Computed values

- supported Cu3 cluster on SiO$_{2}$(101) in the α-cristobalite phase (NH$_{2}$ density 4.9 nm⁻²), minimum-energy configuration found, non-reacted with the surface: rev-vdW-DF2 (remark: the same calculation in r2SCAN+rVV10 missed its lab check; may include a change of the surface itself; the surface is metastable, as it has a lower form) binding energy per atom relative to isolated adatoms (positive = bound) 1.08 eV, detachment energy of one atom to an isolated adatom 1.18 eV, E$_{form}$ per atom (vs. bulk metal) 1.74 eV, binding energy per atom relative to free atoms (positive = bound) 1.86 eV
- cluster of 2 copper atoms on the (100) face of silicon (2×1 reconstruction), with one OH and one H coadsorbed on every dimer and all OH lined up on one side of the row, minimum-energy configuration found, non-reacted with the surface: HSE06+D3(BJ)//r2SCAN+rVV10 (remark: the same calculation in r2SCAN+rVV10 missed its lab check; an atom lies within the surface; includes the cost of raising sunken adatoms to the surface) binding energy per atom relative to isolated adatoms (positive = bound) 0.30 eV, detachment energy of one atom to an isolated adatom 0.60 eV
- Ti_5 on β-Mo$_{2}$N-structured tetragonal W$_{2}$N(001), bare surface, minimum-energy configuration found, non-reacted with the surface: r2SCAN+rVV10 (remark: this method missed its lab check; a larger cell may hold a lower, longer shape; rests on an intact structure that is metastable against reacting with the surface; the slab's magnetism may be an artefact; the surface is metastable, as it has a lower form) binding energy per atom relative to isolated adatoms (positive = bound) 0.42 eV, detachment energy of one atom to an isolated adatom 0.38 eV, E$_{form}$ per atom (vs. bulk metal) -0.29 eV, binding energy per atom relative to free atoms (positive = bound) 5.16 eV, reaction energy for dissociation into adsorbed fragments of 3 and 2 atoms 1.35 eV
- a 6-atom Ru cluster on monolayer h-BN, lowest form found, unreacted with the surface: r2SCAN+rVV10 (remark: this method missed its lab check) binding energy per atom relative to isolated adatoms (positive = bound) 2.68 eV, detachment energy of one atom to an isolated adatom 3.93 eV, E$_{form}$ per atom (vs. bulk metal) 3.10 eV, binding energy per atom relative to free atoms (positive = bound) 3.57 eV, reaction energy for dissociation into adsorbed fragments of 4 and 2 atoms 5.56 eV, reaction energy for dissociation into adsorbed fragments of 3 and 3 atoms 5.54 eV
- 4-atom Mo nanocluster on a bare rutile TiO$_{2}$(110) support, minimum-energy configuration found, non-reacted with the surface: rev-vdW-DF2 (remark: the same calculation in r2SCAN+rVV10 missed its lab check; depends on the slab's thickness) binding energy per atom relative to isolated adatoms (positive = bound) 1.59 eV, detachment energy of one atom to an isolated adatom 2.52 eV, E$_{form}$ per atom (vs. bulk metal) 2.13 eV, binding energy per atom relative to free atoms (positive = bound) 4.63 eV, reaction energy for dissociation into adsorbed fragments of 2 and 2 atoms 2.72 eV
- a 2-atom Pt cluster on Ti(0001), lowest form found, unreacted with the surface: RPBE (remark: the same calculation in r2SCAN+rVV10 missed its lab check; the slab's magnetism may be an artefact) binding energy per atom relative to isolated adatoms (positive = bound) -0.05 eV, detachment energy of one atom to an isolated adatom -0.11 eV, E$_{form}$ per atom (vs. bulk metal) -1.69 eV, binding energy per atom relative to free atoms (positive = bound) 6.52 eV
- Mn4 cluster adsorbed on clean AlN(10-10), minimum-energy configuration found, non-reacted with the surface: PBEsol (remark: the same calculation in r2SCAN+rVV10 missed its lab check; its magnetic state differs between methods; the flat form isn't level) binding energy per atom relative to isolated adatoms (positive = bound) 0.60 eV, detachment energy of one atom to an isolated adatom 0.97 eV, binding energy per atom relative to free atoms (positive = bound) 2.95 eV, reaction energy for dissociation into adsorbed fragments of 2 and 2 atoms 0.63 eV
- a 5-atom Nb cluster on monolayer MoS2, lowest form found, unreacted with the surface: rev-vdW-DF2 (remark: the same calculation in r2SCAN+rVV10 missed its lab check; rests on an intact structure that is metastable against reacting with the surface) binding energy per atom relative to isolated adatoms (positive = bound) 2.17 eV, detachment energy of one atom to an isolated adatom 2.78 eV, E$_{form}$ per atom (vs. bulk metal) 2.23 eV, reaction energy for dissociation into adsorbed fragments of 3 and 2 atoms 2.98 eV
- a 6-atom Ag cluster on bare GaAs(110), lowest form found, unreacted with the surface: rev-vdW-DF2 (remark: the same calculation in r2SCAN+rVV10 missed its lab check; a larger cell may hold a lower, longer shape; the flat form isn't level) binding energy per atom relative to isolated adatoms (positive = bound) 0.53 eV, detachment energy of one atom to an isolated adatom 0.89 eV, E$_{form}$ per atom (vs. bulk metal) 0.62 eV, binding energy per atom relative to free atoms (positive = bound) 2.14 eV, reaction energy for dissociation into adsorbed fragments of 4 and 2 atoms 0.36 eV, reaction energy for dissociation into adsorbed fragments of 3 and 3 atoms 0.62 eV
- a 3-atom Fe cluster on bare TiN(100), lowest form found, unreacted with the surface: RPBE (remark: the same calculation in r2SCAN+rVV10 missed its lab check) binding energy per atom relative to isolated adatoms (positive = bound) 0.71 eV, detachment energy of one atom to an isolated adatom 1.07 eV, E$_{form}$ per atom (vs. bulk metal) 1.70 eV, binding energy per atom relative to free atoms (positive = bound) 2.57 eV
- 3-atom silver cluster on the bare (001) face of β-Mo$_{2}$N, minimum-energy configuration found, non-reacted with the surface: r2SCAN+rVV10 (remark: this method missed its lab check; the slab's magnetism may be an artefact) binding energy per atom relative to isolated adatoms (positive = bound) -0.03 eV, E$_{form}$ per atom (vs. bulk metal) 0.37 eV, binding energy per atom relative to free atoms (positive = bound) 2.80 eV
- cluster of 6 Sb atoms on the bare monoclinic HfO$_{2}$(-111) surface, minimum-energy configuration found, non-reacted with the surface: rev-vdW-DF2 (remark: the same calculation in r2SCAN+rVV10 missed its lab check; a larger cell may hold a lower, longer shape) binding energy per atom relative to isolated adatoms (positive = bound) 1.42 eV, detachment energy of one atom to an isolated adatom 2.19 eV, binding energy per atom relative to free atoms (positive = bound) 2.66 eV, reaction energy for dissociation into adsorbed fragments of 4 and 2 atoms 0.96 eV, reaction energy for dissociation into adsorbed fragments of 3 and 3 atoms 0.99 eV
- 6-atom Cu nucleus on F-covered α-Al$_{2}$O$_{3}$(0001) with an areal density of 15.3 bridging F atoms per nm², minimum-energy configuration found, non-reacted with the surface: rev-vdW-DF2 (remark: the same calculation in r2SCAN+rVV10 missed its lab check) binding energy per atom relative to isolated adatoms (positive = bound) 1.84 eV, detachment energy of one atom to an isolated adatom 2.81 eV, E$_{form}$ per atom (vs. bulk metal) 1.65 eV, binding energy per atom relative to free atoms (positive = bound) 1.95 eV, reaction energy for dissociation into adsorbed fragments of 4 and 2 atoms 2.69 eV, reaction energy for dissociation into adsorbed fragments of 3 and 3 atoms 3.86 eV
- Ag_6 cluster adsorbed on Ta(110), minimum-energy configuration found, non-reacted with the surface: r2SCAN+rVV10 (remark: this method missed its lab check) binding energy per atom relative to isolated adatoms (positive = bound) 0.01 eV, detachment energy of one atom to an isolated adatom -0.07 eV, E$_{form}$ per atom (vs. bulk metal) -0.30 eV, binding energy per atom relative to free atoms (positive = bound) 3.47 eV, reaction energy for dissociation into adsorbed fragments of 4 and 2 atoms -0.03 eV, reaction energy for dissociation into adsorbed fragments of 3 and 3 atoms -0.02 eV
- supported Al_2 cluster on the θ-TaN(0001) surface with a complete NH layer in the next N positions, minimum-energy configuration found, non-reacted with the surface: RPBE (remark: the same calculation in r2SCAN+rVV10 missed its lab check; an idealized termination) binding energy per atom relative to isolated adatoms (positive = bound) -0.33 eV, detachment energy of one atom to an isolated adatom -0.67 eV, E$_{form}$ per atom (vs. bulk metal) 0.53 eV, binding energy per atom relative to free atoms (positive = bound) 2.63 eV
- Au3 cluster adsorbed on clean TaC(100), minimum-energy configuration found, non-reacted with the surface: PBEsol (remark: the same calculation in r2SCAN+rVV10 missed its lab check) binding energy per atom relative to isolated adatoms (positive = bound) 0.24 eV, detachment energy of one atom to an isolated adatom 0.52 eV, E$_{form}$ per atom (vs. bulk metal) 0.67 eV, binding energy per atom relative to free atoms (positive = bound) 3.06 eV
- Ni_3 cluster adsorbed on Rh(111), minimum-energy configuration found, non-reacted with the surface: RPBE (remark: the same calculation in r2SCAN+rVV10 missed its lab check) binding energy per atom relative to isolated adatoms (positive = bound) 0.30 eV, detachment energy of one atom to an isolated adatom 0.61 eV, E$_{form}$ per atom (vs. bulk metal) 0.64 eV, binding energy per atom relative to free atoms (positive = bound) 3.50 eV
- cluster of 5 Mo atoms on the bare (010) surface of α-MoO$_{3}$, minimum-energy configuration found, non-reacted with the surface: PBEsol (remark: the same calculation in r2SCAN+rVV10 missed its lab check; an atom lies within the surface; a larger cell may hold a lower, longer shape) binding energy per atom relative to isolated adatoms (positive = bound) 0.34 eV, E$_{form}$ per atom (vs. bulk metal) 0.93 eV, binding energy per atom relative to free atoms (positive = bound) 6.19 eV, reaction energy for dissociation into adsorbed fragments of 3 and 2 atoms -0.92 eV
- a 6-atom Co cluster on bare NiAl(110), lowest form found, unreacted with the surface: RPBE (remark: the same calculation in r2SCAN+rVV10 missed its lab check) binding energy per atom relative to isolated adatoms (positive = bound) 0.47 eV, detachment energy of one atom to an isolated adatom 0.70 eV, E$_{form}$ per atom (vs. bulk metal) 0.93 eV, binding energy per atom relative to free atoms (positive = bound) 3.42 eV, reaction energy for dissociation into adsorbed fragments of 4 and 2 atoms 1.21 eV, reaction energy for dissociation into adsorbed fragments of 3 and 3 atoms 1.43 eV
- In_4 cluster supported on a WSe$_{2}$ monolayer, minimum-energy configuration found, non-reacted with the surface: r2SCAN+rVV10 (remark: this method missed its lab check) binding energy per atom relative to isolated adatoms (positive = bound) 0.78 eV, detachment energy of one atom to an isolated adatom 1.58 eV, binding energy per atom relative to free atoms (positive = bound) 1.69 eV, reaction energy for dissociation into adsorbed fragments of 2 and 2 atoms 1.90 eV
- Mo_6 cluster adsorbed on Ir(111), minimum-energy configuration found, non-reacted with the surface: PBEsol (remark: the same calculation in r2SCAN+rVV10 missed its lab check) binding energy per atom relative to isolated adatoms (positive = bound) 0.42 eV, detachment energy of one atom to an isolated adatom 0.37 eV, E$_{form}$ per atom (vs. bulk metal) 0.86 eV, binding energy per atom relative to free atoms (positive = bound) 6.26 eV, reaction energy for dissociation into adsorbed fragments of 3 and 3 atoms 0.22 eV
- Ni_6 cluster adsorbed on W(110), minimum-energy configuration found, non-reacted with the surface: RPBE (remark: the same calculation in r2SCAN+rVV10 missed its lab check) binding energy per atom relative to isolated adatoms (positive = bound) 0.17 eV, detachment energy of one atom to an isolated adatom 0.16 eV, E$_{form}$ per atom (vs. bulk metal) -0.35 eV, binding energy per atom relative to free atoms (positive = bound) 4.48 eV, reaction energy for dissociation into adsorbed fragments of 4 and 2 atoms 0.22 eV, reaction energy for dissociation into adsorbed fragments of 3 and 3 atoms 0.23 eV
- W6 cluster adsorbed on clean GaN(10-10), minimum-energy configuration found, non-reacted with the surface: rev-vdW-DF2 (remark: the same calculation in r2SCAN+rVV10 missed its lab check; a larger cell may hold a lower, longer shape) binding energy per atom relative to isolated adatoms (positive = bound) 1.46 eV, E$_{form}$ per atom (vs. bulk metal) 2.31 eV, binding energy per atom relative to free atoms (positive = bound) 6.42 eV, reaction energy for dissociation into adsorbed fragments of 3 and 3 atoms 3.68 eV
- Ir_6 on graphene, minimum-energy configuration found, non-reacted with the surface: rev-vdW-DF2 (remark: the same calculation in r2SCAN+rVV10 missed its lab check) binding energy per atom relative to isolated adatoms (positive = bound) 3.05 eV, detachment energy of one atom to an isolated adatom 4.56 eV, E$_{form}$ per atom (vs. bulk metal) 3.14 eV, binding energy per atom relative to free atoms (positive = bound) 4.57 eV, reaction energy for dissociation into adsorbed fragments of 4 and 2 atoms 4.84 eV, reaction energy for dissociation into adsorbed fragments of 3 and 3 atoms 5.53 eV